{"compound": "dissociation of adsorbed SiClI3 into SiClI2* and I* on Si-terminated C54 TiSi2(111)", "method": "harmonic transition-state theory on rev-vdW-DF2", "remark": "this method missed its lab check on barriers", "log10(k_1/s⁻¹), forward step, T = 200 °C": 11.6, "log10(k_1/s⁻¹), forward step, T = 300 °C": 11.9, "log10(k_1/s⁻¹), forward step, T = 400 °C": 12.0, "base-10 logarithm of the per-site reverse rate constant in s⁻¹ at 300 °C and unit coverages": 0.8, "log10 of the probability of reaction per surface impingement from the gas at 300 °C": -0.1}
{"compound": "MoCl4* + SiI3* -> MoCl3* + SiClI3* on Si-terminated Mo3Si (110)", "method": "harmonic transition-state theory on r²SCAN+rVV10//rev-vdW-DF2", "remark": "the same calculation in rev-vdW-DF2 missed its lab check on barriers", "log10(k_f/s⁻¹) at 200 °C, per site at unit coverages": 1.1, "log10(k_f/s⁻¹) at 300 °C, per site at unit coverages": 3.2, "log10(k_f/s⁻¹) at 400 °C, per site at unit coverages": 4.6, "base-10 logarithm of the per-site reverse rate constant in s⁻¹ at 300 °C and unit coverages": 0.5}
{"compound": "AlH(CH3)2* + TaI5* -> AlH(CH3)2I* + TaI4* on Al-terminated Al3Ta (110)", "method": "harmonic transition-state theory on RPBE//rev-vdW-DF2", "remark": "only an estimate, as no saddle converged", "log10(k_f/s⁻¹) at 200 °C, per site at unit coverages": 2.6, "log10(k_f/s⁻¹) at 300 °C, per site at unit coverages": 4.2, "log10(k_f/s⁻¹) at 400 °C, per site at unit coverages": 5.4, "base-10 logarithm of the per-site reverse rate constant in s⁻¹ at 300 °C and unit coverages": -6.8}
{"compound": "the reaction Al(CH3)3Cl* → Al(CH3)3* + Cl* on Cu(111)", "method": "harmonic transition-state theory on RPBE//rev-vdW-DF2", "remark": "only an estimate, as no saddle converged", "log10(k_1/s⁻¹), forward step, T = 200 °C": 11.6, "log10(k_1/s⁻¹), forward step, T = 300 °C": 11.8, "log10(k_1/s⁻¹), forward step, T = 400 °C": 12.0, "base-10 logarithm of the per-site reverse rate constant in s⁻¹ at 300 °C and unit coverages": 12.8}
{"compound": "surface step CH2C(O)CHC* + O* → CHC(O)CHC* + OH* on the (110) face of molybdenum", "method": "harmonic transition-state theory on rev-vdW-DF2", "remark": "this method missed its lab check on barriers", "log10(k_f/s⁻¹) at 200 °C, per site at unit coverages": -2.9, "log10(k_f/s⁻¹) at 300 °C, per site at unit coverages": -0.2, "log10(k_f/s⁻¹) at 400 °C, per site at unit coverages": 1.8, "base-10 logarithm of the per-site reverse rate constant in s⁻¹ at 300 °C and unit coverages": 9.5}
{"compound": "Ru(CH2CHCCH2)(ads) → Ru(ads) + CH2CHCCH2(ads) on Ru(10-15)", "method": "harmonic transition-state theory on RPBE//rev-vdW-DF2", "log10(k_1/s⁻¹), forward step, T = 200 °C": 3.5, "log10(k_1/s⁻¹), forward step, T = 300 °C": 5.2, "log10(k_1/s⁻¹), forward step, T = 400 °C": 6.4, "base-10 logarithm of the per-site reverse rate constant in s⁻¹ at 300 °C and unit coverages": 5.9}
{"compound": "the reaction CH3OH* → CH2OH* + H* on Rh(111)", "method": "harmonic transition-state theory on rev-vdW-DF2", "remark": "this method missed its lab check on barriers", "log10(k_1/s⁻¹), forward step, T = 200 °C": 6.4, "log10(k_1/s⁻¹), forward step, T = 300 °C": 7.4, "log10(k_1/s⁻¹), forward step, T = 400 °C": 8.1, "base-10 logarithm of the per-site reverse rate constant in s⁻¹ at 300 °C and unit coverages": 6.3, "log10 of the probability of reaction per surface impingement from the gas at 300 °C": -3.3}
{"compound": "CoCl2* → CoCl* + Cl* on the Si-terminated CoSi2(111) surface", "method": "harmonic transition-state theory on RPBE//rev-vdW-DF2", "log10(k_1/s⁻¹), forward step, T = 200 °C": 9.4, "log10(k_1/s⁻¹), forward step, T = 300 °C": 10.0, "log10(k_1/s⁻¹), forward step, T = 400 °C": 10.4, "base-10 logarithm of the per-site reverse rate constant in s⁻¹ at 300 °C and unit coverages": 9.6, "log10 of the probability of reaction per surface impingement from the gas at 300 °C": 0.0}
{"compound": "CH3N* → CH2N* + H* on the Al-terminated RuAl(100) surface", "method": "harmonic transition-state theory on rev-vdW-DF2", "remark": "this method missed its lab check on barriers", "log10(k_1/s⁻¹), forward step, T = 200 °C": 8.1, "log10(k_1/s⁻¹), forward step, T = 300 °C": 8.9, "log10(k_1/s⁻¹), forward step, T = 400 °C": 9.5, "base-10 logarithm of the per-site reverse rate constant in s⁻¹ at 300 °C and unit coverages": 10.3}
{"compound": "the reaction AlHCl* → AlH* + Cl* on Ni(111)", "method": "harmonic transition-state theory on r²SCAN+rVV10//rev-vdW-DF2", "remark": "the same calculation in rev-vdW-DF2 missed its lab check on barriers", "log10(k_1/s⁻¹), forward step, T = 200 °C": 12.0, "log10(k_1/s⁻¹), forward step, T = 300 °C": 12.1, "log10(k_1/s⁻¹), forward step, T = 400 °C": 12.1, "base-10 logarithm of the per-site reverse rate constant in s⁻¹ at 300 °C and unit coverages": 10.1}
{"compound": "the reaction chd* → cyclo[CH2CHCHCHCHCH]* + H* on Ir(211)", "system": "chd: 1,3-cyclohexadiene", "method": "harmonic transition-state theory on rev-vdW-DF2", "remark": "this method missed its lab check on barriers", "log10(k_1/s⁻¹), forward step, T = 200 °C": 8.4, "log10(k_1/s⁻¹), forward step, T = 300 °C": 9.2, "log10(k_1/s⁻¹), forward step, T = 400 °C": 9.7, "base-10 logarithm of the per-site reverse rate constant in s⁻¹ at 300 °C and unit coverages": 4.1, "log10 of the probability of reaction per surface impingement from the gas at 300 °C": 0.0}
{"compound": "the reaction SiI2CH3* → SiICH3* + I* on Si-terminated NbSi2(10-12)", "method": "harmonic transition-state theory on r²SCAN+rVV10//rev-vdW-DF2", "remark": "the same calculation in rev-vdW-DF2 missed its lab check on barriers", "log10(k_1/s⁻¹), forward step, T = 200 °C": 11.6, "log10(k_1/s⁻¹), forward step, T = 300 °C": 11.8, "log10(k_1/s⁻¹), forward step, T = 400 °C": 11.9, "base-10 logarithm of the per-site reverse rate constant in s⁻¹ at 300 °C and unit coverages": 5.7}